Compound; Symmetry; Case; Functional; Remark; Substitutional energy [eV]
rhombohedral MoAl5; #167; substitutional bismuth on the molybdenum site, on 1 of 8 sublattice sites; BLYP; doubtful: it includes the strain energy of another functional's geometry; 5.1